DFT results

When the reaction Hf(NMe2)4 → C8H23HfN4* + H* (by C-H scission; Hf(NMe2)4 = tetrakis(dimethylamido)hafnium) at a full inhibitor layer of 1,3-diisopropylimidazol-2-ylidene (bound by IiPr → C9H15N2* + ½ H2; 1.3 per nm²), less one molecule per cell, on bare W(110) surface (simulation cell cross-section 1.48 nm²) is calculated with rev-vdW-DF2//r2SCAN+rVV10 (remark: not checked against measurements; an unconfirmed saddle; its electronic state is in doubt), the saddle-point energy relative to the isolated reactants is -2.03 eV, the activation energy from the adsorbed state is 0.34 eV and the ΔETS, inhibited minus uninhibited surface, each at its best site is 1.01 eV. When the gas-phase reaction CoCp(chd) + H2 → CoH(chd) + CpH (chd: 1,3-cyclohexadiene) is calculated with transition-state theory on ωB97M(2)//PBE0-D3(BJ) (remark: not checked against measurements; the saddle lies below the separated products; far from the other functionals; the products need a change of spin; oxidative addition wasn't searched), the decadic logarithm of the rate per molecule (s⁻¹) at T = 200 °C with 100 Pa of the co-reactant is -32.5, the decadic logarithm of the rate per molecule (s⁻¹) at T = 300 °C with 100 Pa of the co-reactant is -25.0 and the decadic logarithm of the rate per molecule (s⁻¹) at T = 400 °C with 100 Pa of the co-reactant is -19.7. We ran r2SCAN meta-GGA on an O atom (bonded to 2 In and 1 Zn; 2.49 Å from the defect) at an O vacancy (charge +2; the missing O was bonded to 3 In; nearest metals In at 2.3 Å, In at 2.5 Å, In at 3.0 Å, In at 3.2 Å and In at 3.3 Å) in amorphous InGaZnO_x (In/Ga/Zn molar ratio 5/1/6) (remark: not checked against measurements; a learned potential made the glass; includes a lasting rearrangement of the glass; without the cell's charged background, about 0.2 eV higher per unit of positive charge; with the core hole its sign may differ) and found that its initial-state chemical shift of the O 1s binding energy from its mean in the defect-free film is 0.18 eV and its O 1s binding energy shift without final-state effects, relative to the same atom in the absence of the defect is 0.31 eV. When substitutional oxygen on the phosphorus site in gallium phosphide (charge 0, spin 1/2, about C3v symmetry, nucleus: Ga with 1 O at 2.00 Å and 3 P at 2.36 to 2.40 Å, 3.74 Å from the atom with the most spin, mean of 3 alike) is calculated with PBEsol on HSE06 geometries, the site spin magnetisation (Voronoi-cell integration) is 0.037 electrons. We ran PBE0-D3(BJ)//ωB97X-D3(BJ) on dissociative electron attachment to gas-phase SiH2FCl yielding Cl⁻ and SiH2F (remark: not checked against measurements) and found that its 0 K thermochemical threshold energy is 1.27 eV. We ran r2SCAN+rVV10 on 1T-HfSe2 monolayer, free-standing, with adjacent upper-face and lower-face Se vacancies at minimum separation and one Ag atom (at its landing site) (remark: this method missed its lab check) and found that its perpendicular distance from the mid-plane of the sheet is 1.61 Å. When a carbon interstitial defect in titanium disilicide [No. 70] (p(CH4) = p(H2) = 1 bar, assuming no compound formation) is calculated with PBEsol on rescaled r2SCAN geometries (remark: not checked against measurements), the base-10 logarithm of the solid solubility of carbon at 100 °C in atoms per matrix atom is -32.7, the base-10 logarithm of the solid solubility of carbon at 400 °C in atoms per matrix atom is -15.8 and the base-10 logarithm of the solid solubility of carbon at 800 °C in atoms per matrix atom is -7.7. When the gas-phase bond fission of ZrI3 yielding ZrI2 + I is calculated with ωB97M-V//ωB97X-D3(BJ) (remark: not checked against measurements), the bond cleavage energy at 0 K is 3.60 eV. When CH3NH* ⟶ CH3N* + H* at the Si-terminated (011) facet of IrSi (lattice constants b < a < c) is calculated with rev-vdW-DF2 (remark: not checked against measurements), the energy change of the surface reaction, each species adsorbed on its own is 0.90 eV. When BF3 on (2×1) Si0.5Ge0.5(100) with the dimer dangling bonds saturated by chlorine, one Cl per dimer atom (non-dissociative adsorption, θ = 0.82 nm⁻²) is calculated with HSE06-D3//r2SCAN+rVV10 (remark: not checked against measurements; one random arrangement of the alloy), the Ead (negative values indicate attraction to the surface) is -0.15 eV. When a Zn atom (bonded to 4 O; 3.75 Å from the defect) at interstitial H (charge +1; as a hydroxyl; nearest metals In at 2.6 Å, In at 2.8 Å, Ga at 2.8 Å, In at 2.9 Å and Ga at 3.1 Å) in amorphous InGaZnO_x (In/Ga/Zn molar ratio 2/1/1) is calculated with r2SCAN meta-GGA (remark: such values missed their lab check; a learned potential made the glass), the C_Q (e²qQ/h) of ⁶⁷Zn is 9.3 MHz and the asymmetry parameter of the nuclear quadrupole interaction is 0.68. We ran LAK ΔSCF on r2SCAN geometries on an O atom (neighbours Ga at 1.88 Å (which has 4 O), In at 2.12 Å (5 O), In at 2.20 Å (6 O); 3.09 Å from the defect) at an O vacancy holding one H (charge -1; as H on metal; the missing O was bonded to 1 In and 2 Ga; nearest metals Ga at 1.6 Å, In at 2.3 Å, Ga at 2.6 Å, Zn at 3.5 Å and Ga at 3.5 Å) in reduced-density amorphous InGaZnO4 (ρ = 5.53 g cm⁻³) (remark: not checked against measurements; a learned potential made the glass; metals trap two of the electrons, and in HSE06 such forms are almost never as stable as charge +1; includes a lasting rearrangement of the glass; without the cell's charged background, about 0.2 eV higher per unit of positive charge) and found that its O 1s chemical shift in binding energy, referenced to the average of all O sites in the defect-free film is -0.05 eV. When gaseous Mg(EtCp) (name: (ethylcyclopentadienyl)magnesium) is calculated with binary-encounter-Bethe (BEB) theory on Hartree-Fock orbitals with an ωB97M-V threshold (remark: not checked against measurements), the electron-impact TICS at 8 eV is 0.635 Å², the electron-impact TICS at 10 eV is 1.96 Å², the electron-impact TICS at 12 eV is 3.31 Å², the electron-impact TICS at 15 eV is 5.25 Å², the electron-impact TICS at 20 eV is 9.17 Å² and the electron-impact TICS at 30 eV is 14.6 Å². When the reaction O-MoCl4* + H2S → O-MoCl3(SH)* + HCl (co-reactant's ligand exchange; following O-H* + MoCl5 → O-MoCl4* + HCl; the grafted Mo is bonded to one O of the surface) on α-cristobalite SiO2(101) with 4.9 single silanols per nm² (1.63 nm² cell) is calculated with r2SCAN+rVV10, the d(Mo-S) of the new bond, product is 2.31 Å and the d(H-O) of the new bond, product is 0.96 Å. We ran r2SCAN molecular dynamics on the recoil ejection of H from the surface of initially bare Ru(0001), then modified (added H: 5.3 per nm²) (kick along the outward normal to the H atom, which has 3 H-Ru bonds to the surface and is outermost, 0.76 nm² cell at 0 K) (remark: this method missed its lab check on differences between elements' cohesive energies) and found that its threshold recoil energy is 2.96 eV and its threshold recoil energy / frozen-atom removal energy is 1.01. We ran r2SCAN meta-GGA on Pca2₁ Hf0.5Zr0.5O2 with 6.25% Dy on cation sites, compensated by vacancies on 1.56% of O sites (fully relaxed, one Hf15Zr15Dy2O63 SQS, uniform switching through the tetragonal P4_2/nmc structure) (remark: the same calculation in r2SCAN+rVV10 missed its lab check; real films switch at far lower fields) and found that its intrinsic Ec from the steepest slope of the path (forward) is 11.4 MV/cm and its ideal coercive field from the steepest point of the switching energy profile, backward is 8.3 MV/cm. We ran r2SCAN ΔSCF on r2SCAN+rVV10 geometries on a Cl atom (bonded to Ta of the surface) of reacted SiHCl3 (split into Cl2HSi (on Ta) and Cl (on Ta)) on bare cubic TaN(100), distorted (coverage 0.65 per nm²) (remark: its lab check passed, but had no case like this; the thin slab distorts; the surface is metastable, as it has a lower form; the slab is probably too thin, so it may be 0.4 eV off; other products may be lower) and found that its binding energy of the Cl 2p3/2 photoemission line (zero at the Fermi level, calibrated using one measured line) is 198.50 eV. We ran PBEsol ΔSCF on r2SCAN+rVV10 geometries on an O atom (in C6H17N2OZr; bonded to H and Zr, and to Zr of the surface) of the adsorbed product of the step O-Zr(NEtMe)3* + H2O → O-Zr(NEtMe)2(OH)* + HNEtMe (earlier: Zr(NEtMe)4 binds at O-H and loses NEtMe as HNEtMe) on hydroxyl-covered monoclinic ZrO2(-111) with a bridging OH density of 4.5 × 10¹⁴ cm⁻² (surface coverage 0.75 nm⁻²) (remark: its lab check passed, but had no case like this; the product may have lower forms) and found that its EB(O 1s) (adsorbate-free surface E_vac = 0, calibrated to one experimental line) is 536.54 eV and its ΔEB(O 1s) relative to the substrate line is 1.71 eV. We ran RPBE//r2SCAN+rVV10 on the reaction Ti* + MoF6(g) → [1 Mo in Ti's place, with 2 F adsorbed]* + TiF4(g) at a top Ti atom (originally bonded to 5 O) on clean TiO2(110) (rutile) (1.15 nm^2 surface supercell) (remark: not checked against measurements; sensitive to the slab's thickness) and found that its reaction energy ΔE of the surface conversion is -1.98 eV. We ran r2SCAN+rVV10 on perovskite BaTiO3 (stress-free, space group R3m, pseudocubic axes a ≤ b ≤ c) (remark: not checked against measurements) and found that its average bond angle at the anions bridging octahedra is 172.2 degrees and its maximum deviation of the cell angles from 90° is 0.2 degrees. We ran PBE0-D3(BJ)//ωB97X-D3(BJ) on dissociative electron attachment to gas-phase MoOCl2 yielding MoCl2⁻ + O (remark: not checked against measurements) and found that its 0 K thermochemical threshold energy is 4.06 eV. When Si3Ge (P-4m2) with B on 2.08% of the Si sites (7.5×10²⁰ cm⁻³) (ordered alloy, periodic array of neutral dopants, site beside 4 Si, at the undoped r2SCAN lattice, site symmetry -42m, no spin-orbit coupling) is calculated with LAK on r2SCAN geometries (remark: the same calculation in HSE06 missed its lab check; another form is close in energy, and other methods may prefer it), the hole optical mass is 0.361 mₑ and the ħω_p is 1.70 eV. We ran BEEF-vdW on rescaled rev-vdW-DF2 geometries on substitutional Al on the Rh site 3.3 Å below the Si-terminated (011) surface of MnP-type RhSi (axis convention b < a < c) (remark: the same calculation in rev-vdW-DF2 missed its lab check on pure metals) and found that its ΔE_sub (Al from Al(s), Rh to Rh(s)) is 1.47 eV. We ran LC-ωPBE-D3(BJ)/SMD//B3LYP-D4 on the aqueous cleavage of the Si-Si bond of Si(SiH3)(PH2)(OH)-SiH3 (a cluster model of silicon with phosphorus) by F⁻ (3 additional explicit water molecules, 1 M etchant, associative mechanism) (remark: this method missed its lab check; the change with temperature is unreliable) and found that its lg(k/s⁻¹) per bond from Eyring theory at 80 °C and c(etchant) = 1 mol/L is -2.1.